Calculated properties

compound; symmetry; case; theory; result
OsThH₆; No. 166; (10-10) biaxial strain, ε∥ = +3%, ε⊥ = 0; r²SCAN; "mean NN distance 1.794 Å; smallest first-neighbour distance of osmium 1.690 Å; longest Os bond length in the first coordination shell 1.691 Å"
Cs2LiInF6; P-3m1; +2.25% shear strain between [11-20] and [0001]; HSE06; "mean NN distance 2.284 Å; smallest first-neighbour distance of cesium 3.140 Å; longest Cs bond length in the first coordination shell 3.244 Å"
Ca₂Sb; No. 129; at the lattice parameters of Y₂Sb; r²SCAN; "mean NN distance 3.169 Å; mean radius of the first coordination shell around the calcium site 3.200 Å"
AuScF₆; No. 148; -; PBEsol; "mean NN distance 2.022 Å; mean Sc-site bond distance (CN = 6) 2.010 Å"
ScRbS₂; No. 194; at the lattice parameters of CsScS₂; r²SCAN; "mean NN distance 2.841 Å; mean Rb-site bond distance (CN = 6) 3.400 Å"
GeSi₈C; No. 160; (10-10) biaxial strain, ε∥ = +1.5%, ε⊥ = 0; r²SCAN; "mean NN distance 2.237 Å; smallest first-neighbour distance of silicon 1.926 Å; longest Si bond length in the first coordination shell 2.426 Å"
GaTaY; No. 129; at the lattice parameters of ScTaGa; r²SCAN; "mean NN distance 2.784 Å; mean Y-site bond distance (CN = 9) 3.057 Å"
AlPtIrTa; No. 160; at the lattice parameters of TaIrCoAl; PBEsol; "mean NN distance 2.630 Å; mean Pt-site bond distance (CN = 8) 2.633 Å"
GaWTaTi; No. 216; at the lattice parameters of TiTaWAl; r²SCAN; "mean NN distance 2.770 Å; mean Ga-site bond distance (CN = 8) 2.770 Å"
Sc3ZrO; Pm-3m; on the lattice of Y3ZrO; r²SCAN; "mean NN distance 2.623 Å; mean Sc-site bond distance (CN = 2) 2.422 Å"
Pd3O8; R-3; on the lattice of Ni3O8; r²SCAN; "mean NN distance 1.627 Å; mean Pd-site bond distance (CN = 6) 1.995 Å"
BaPbBO3Br; P3; +2.4% biaxial strain in the (0001) plane, other dimensions held; r²SCAN; "mean NN distance 1.975 Å; smallest first-neighbour distance of barium 2.612 Å; longest Ba bond length in the first coordination shell 2.612 Å"
ScNa₂AsS₄; No. 10; at the lattice parameters of Na₂ScSbS₄; r²SCAN; "mean NN distance 2.712 Å; mean As-site bond distance (CN = 6) 2.637 Å"
NbScPb₂O₆; No. 123; at the lattice parameters of Pb₂AlNbO₆; r²SCAN; "mean NN distance 2.085 Å; mean Sc-site bond distance (CN = 6) 1.990 Å"
Cd2C3; C2/m; on the lattice of Mg2C3; r²SCAN; "mean NN distance 1.687 Å; mean Cd-site bond distance (CN = 6) 2.369 Å"
Ga₂SbBi; No. 122; at the lattice parameters of Al₂SbBi; r²SCAN; "mean NN distance 2.696 Å; mean Ga-site bond distance (CN = 4) 2.715 Å"
Ca5Te3SSe; Cm; on the lattice of Sr5Te3SSe; HSE06; "mean NN distance 3.101 Å; mean Ca-site bond distance (CN = 6) 3.245 Å"
ZnGaInO₄; No. 160; +4.5% [0001]/[11-20] shear strain; r²SCAN; "mean NN distance 1.985 Å; smallest first-neighbour distance of zinc 1.978 Å; longest Zn bond length in the first coordination shell 1.999 Å"
InSr₃O; No. 221; at the lattice parameters of Ba₃InO; PBEsol; "mean NN distance 2.933 Å; mean Sr-site bond distance (CN = 2) 2.708 Å"
InAlBP3; Cm; on the lattice of InAlBAs3; r²SCAN; "mean NN distance 2.233 Å; mean radius of the first coordination shell around the phosphorus site 2.286 Å"
InAl4PAs4; R3m; +1.5% uniaxial strain along [0001], other dimensions held; r²SCAN; "mean NN distance 2.465 Å; smallest first-neighbour distance of phosphorus 2.399 Å; longest P bond length in the first coordination shell 2.450 Å"
Mg2GeO4; Cmc21; on the lattice of Mg2SiO4; r²SCAN; "mean NN distance 1.887 Å; mean Ge-site bond distance (CN = 6) 1.885 Å"
MgCdPd3Si; R3m; +1.6% uniaxial strain along [1-100], other dimensions held; r²SCAN; "mean NN distance 2.572 Å; smallest first-neighbour distance of silicon 2.454 Å; longest Si bond length in the first coordination shell 2.467 Å"
PtTa₅; No. 65; at the lattice parameters of V₅Pt; r²SCAN; "mean NN distance 2.543 Å; mean radius of the first coordination shell around the tantalum site 2.746 Å"